[HISS + transition-state theory with a kT/h prefactor] V_O near the a-SiO2/a-InGaZnO4 interface, model 2, 3.4 Å into the amorphous InGaZnO4 from interface 2, total charge +2, reaction: H in the O vacancy + H on a nearby anion → the vacancy + H2 (remark: one path at one site in one model; more than one step, with one saddle converged; not checked against measurements): log10 of the ZPE-corrected forward rate constant in s⁻¹ at 125 °C = -8.9, log10 of the ZPE-corrected forward rate constant in s⁻¹ at 400 °C = 0.2
[r2SCAN + transition-state theory with a kT/h prefactor] a Si dangling bond (backed by three O) near the interface of SiO2 on Si(001) (model 2), 2.6 Å into the amorphous SiO2 from interface 1, total charge 0, reaction: Si-H → bare Si + H on a nearby anion (remark: one path at one site in one model; the same calculation in HSE06 missed its lab check): log10 of the ZPE-corrected forward rate constant in s⁻¹ at 125 °C = -31.3, log10 of the ZPE-corrected forward rate constant in s⁻¹ at 400 °C = -13.0
[HSE06 + transition-state theory with a kT/h prefactor] O vacancy in the vicinity of the a-In3GaZn2O8/a-Al2O3 interface, 2.6 Å into the amorphous In3GaZn2O8 from interface 1, total charge +2, reaction: among the atoms of H in the O vacancy + H on a nearby anion, a step that breaks In-H, Zn-H and O-H and forms In-H and O-H (remark: one path at one site in one model; a more direct path may be much lower; not checked against measurements): log10 of the ZPE-corrected forward rate constant in s⁻¹ at 125 °C = -10.5, log10 of the ZPE-corrected forward rate constant in s⁻¹ at 400 °C = -0.7, log10 k_r (s⁻¹, ZPE-corrected, T = 125 °C) = -9.4, log10 k_r (s⁻¹, ZPE-corrected, T = 400 °C) = -0.1
[r2SCAN + transition-state theory with a kT/h prefactor] near-interface N dangling bond with mixed back bonds (two Si, one Ga) for Si3N4 on polar-oriented Al0.25Ga0.75N, 1.4 Å into the amorphous Si3N4 from interface 1, the metal face, (0001), of Al0.25Ga0.75N against Si3N4, total charge 0, reaction: N• + H2 → N-H + H (remark: one path at one site in one model; not checked against measurements): log10 of the ZPE-corrected forward rate constant in s⁻¹ at 125 °C = 6.2, log10 of the ZPE-corrected forward rate constant in s⁻¹ at 400 °C = 9.2, log10 k_r (s⁻¹, ZPE-corrected, T = 125 °C) = 8.2, log10 k_r (s⁻¹, ZPE-corrected, T = 400 °C) = 10.3
[HSE06 + transition-state theory with a kT/h prefactor] a regular Si-Si bond near the interface of Si4O5N2 on Si(001), 1.0 Å into the Si from interface 1, total charge 0, reaction: Si-Si + NH3 → Si-NH2 + H-Si (remark: one path at one site in one model; not checked against measurements): log10 of the ZPE-corrected forward rate constant in s⁻¹ at 125 °C = -15.2, log10 of the ZPE-corrected forward rate constant in s⁻¹ at 400 °C = -3.5, log10 k_r (s⁻¹, ZPE-corrected, T = 125 °C) = -7.3, log10 k_r (s⁻¹, ZPE-corrected, T = 400 °C) = 1.2
[HSE06 + transition-state theory with a kT/h prefactor] an O vacancy near the interface of amorphous HfO2 on amorphous InGa3Zn2O8, 0.1 Å into the amorphous HfO2 from interface 2, total charge +1, reaction: H in the O vacancy → the vacancy + H on a nearby anion (remark: one path at one site in one model; not checked against measurements): log10 of the ZPE-corrected forward rate constant in s⁻¹ at 125 °C = -4.6, log10 of the ZPE-corrected forward rate constant in s⁻¹ at 400 °C = 2.8
[r2SCAN + transition-state theory with a kT/h prefactor] an O vacancy near the interface of amorphous Al2O3 on amorphous InGaZnO4, 2.5 Å into the amorphous InGaZnO4 from interface 2, total charge +1, reaction: H in the O vacancy → the vacancy + H on a nearby anion (remark: one path at one site in one model; an end point may not be fully relaxed; may include a change elsewhere in the stack; more than one step, with one saddle converged; not checked against measurements): log10 of the ZPE-corrected forward rate constant in s⁻¹ at 125 °C = 2.1, log10 of the ZPE-corrected forward rate constant in s⁻¹ at 400 °C = 6.8
[HISS + transition-state theory with a kT/h prefactor] O vacancy near the a-Al2O3/SnO(001) interface, 1.1 Å into the amorphous Al2O3 from interface 1, total charge +1, reaction: H in the O vacancy → the vacancy + H on a nearby anion (remark: one path at one site in one model; not checked against measurements): log10 of the ZPE-corrected forward rate constant in s⁻¹ at 125 °C = -15.0, log10 of the ZPE-corrected forward rate constant in s⁻¹ at 400 °C = -3.4, log10 k_r (s⁻¹, ZPE-corrected, T = 125 °C) = -6.6, log10 k_r (s⁻¹, ZPE-corrected, T = 400 °C) = 1.6
[r2SCAN + transition-state theory with a kT/h prefactor] an O vacancy near the interface of amorphous HfO2 on amorphous In3GaZn2O8, 6.4 Å into the amorphous In3GaZn2O8 from interface 1, total charge +1, reaction: H in the O vacancy → the vacancy + H on a nearby anion (remark: one path at one site in one model; not checked against measurements): log10 of the ZPE-corrected forward rate constant in s⁻¹ at 125 °C = -3.0, log10 of the ZPE-corrected forward rate constant in s⁻¹ at 400 °C = 3.7, log10 k_r (s⁻¹, ZPE-corrected, T = 125 °C) = 8.1, log10 k_r (s⁻¹, ZPE-corrected, T = 400 °C) = 10.3
[RPBE + transition-state theory with a kT/h prefactor] a Si dangling bond (backed by three O) near the interface of SiO2 on Si0.5Ge0.5(001) strained to Si, 3.6 Å into the amorphous SiO2 from interface 2, total charge 0, reaction: Si• + H2O → Si-OH + H (remark: one path at one site in one model; an end point may not be fully relaxed; the path dips below its start; not checked against measurements): log10 of the ZPE-corrected forward rate constant in s⁻¹ at 125 °C = 8.2, log10 of the ZPE-corrected forward rate constant in s⁻¹ at 400 °C = 10.4
[HSE06 + transition-state theory with a kT/h prefactor] Si dangling bond bonded to two C atoms and one N atom near the interface between nitrided SiO2 and 4H-SiC(11-20), 0.6 Å into the 4H-SiC from interface 1, total charge 0, reaction: Si• + HF → Si-F + H (remark: one path at one site in one model; not checked against measurements): log10 of the ZPE-corrected forward rate constant in s⁻¹ at 125 °C = 4.6, log10 of the ZPE-corrected forward rate constant in s⁻¹ at 400 °C = 8.2
[HSE06 + transition-state theory with a kT/h prefactor] Si dangling bond back-bonded to one Ge, one O and one Si near the interface of HfO2/SiO2 on Si0.75Ge0.25(001) pseudomorphically strained to Si, 0.6 Å into the Si0.75Ge0.25 from interface 1, the upper (001) face of Si0.75Ge0.25 against SiO2, total charge 0, reaction: Si• + H2S → Si-SH + H (remark: one path at one site in one model; the released atom ends up bonded, not free; an end point may not be fully relaxed; more than one step, with one saddle converged; not checked against measurements): log10 of the ZPE-corrected forward rate constant in s⁻¹ at 125 °C = 8.3, log10 of the ZPE-corrected forward rate constant in s⁻¹ at 400 °C = 10.4
[HSE06 + transition-state theory with a kT/h prefactor] V_O near the interface of SiO2 on Si0.75Ge0.25(001), Si0.75Ge0.25 lattice-matched in plane to Si, 0.1 Å into the amorphous SiO2 from interface 1, total charge 0, reaction: Si-Si + HF → Si-F + H-Si (remark: one path at one site in one model; not checked against measurements): log10 of the ZPE-corrected forward rate constant in s⁻¹ at 125 °C = -7.1, log10 of the ZPE-corrected forward rate constant in s⁻¹ at 400 °C = 1.3, log10 k_r (s⁻¹, ZPE-corrected, T = 125 °C) = -23.7, log10 k_r (s⁻¹, ZPE-corrected, T = 400 °C) = -8.5
[r2SCAN + transition-state theory with a kT/h prefactor] host O atom near the interface of a-HfO2 on a-InGaZnO4, 0.7 Å into the amorphous InGaZnO4 from interface 1, total charge +1, reaction: O-H → H on another O, sought towards the channel's middle (remark: one path at one site in one model; not checked against measurements): log10 of the ZPE-corrected forward rate constant in s⁻¹ at 125 °C = 6.2, log10 of the ZPE-corrected forward rate constant in s⁻¹ at 400 °C = 9.2, log10 k_r (s⁻¹, ZPE-corrected, T = 125 °C) = 5.7, log10 k_r (s⁻¹, ZPE-corrected, T = 400 °C) = 8.9
[HISS + transition-state theory with a kT/h prefactor] host O atom near the interface of a-HfO2 on a-InGaZn4O7, 2.9 Å into the amorphous InGaZn4O7 from interface 2, total charge +1, reaction: O-H → H on another O, sought towards the channel's middle (remark: one path at one site in one model; the reactants have a lower arrangement; not checked against measurements): log10 of the ZPE-corrected forward rate constant in s⁻¹ at 125 °C = 9.1, log10 of the ZPE-corrected forward rate constant in s⁻¹ at 400 °C = 10.9
[RPBE + transition-state theory with a kT/h prefactor] a Si dangling bond (backed by two Si and one O) near the interface of La-doped HfO2/SiO2 on Si(001), 0.4 Å into the Si from interface 4, the lower (001) face of Si against SiO2, total charge 0, reaction: Si• + H2 → Si-H + H (remark: one path at one site in one model; the released atom ends up bonded, not free; the same calculation in HSE06 missed its lab check): log10 of the ZPE-corrected forward rate constant in s⁻¹ at 125 °C = -0.7, log10 of the ZPE-corrected forward rate constant in s⁻¹ at 400 °C = 5.1, log10 k_r (s⁻¹, ZPE-corrected, T = 125 °C) = -0.4, log10 k_r (s⁻¹, ZPE-corrected, T = 400 °C) = 5.3